Calculated properties

AM05 run on NbCo2 (Immm) finished: density of states within about 0.2 eV of the Fermi level = 1.377 states/eV per atom, mean Fermi velocity = 2.394 10⁵ m/s, spin polarisation near the Fermi level = -40.73 %, largest spin moment on one atom = 0.827 μB
rev-vdW-DF2 run on δ-AuSn (#194), uniaxially strained by +1% along [0001] finished: density of states within about 0.2 eV of the Fermi level = 0.341 states/eV per atom, mean Fermi velocity = 11.48 10⁵ m/s, energy relative to the unstrained cell = 0.914 meV/atom, uniaxial stress, positive in tension = 1.044 GPa
DFT (PBEsol) run on Co2RuSi2 (I4/mmm), +2% biaxial strain in the (001) plane, other dimensions held finished: density of states within about 0.2 eV of the Fermi level = 1.140 states/eV per atom, spin polarisation near the Fermi level = -31.45 %, largest spin moment on one atom = 0.536 μB, energy relative to the unstrained cell = 10.58 meV/atom, mean in-plane stress, positive in tension = 7.606 GPa
DFT (r2SCAN) run on Zr₃RhSi₃Ge₂ (#189), at the lattice parameters of Zr₃RhGa₃Ge₂ finished: density of states within about 0.2 eV of the Fermi level = 0.604 states/eV per atom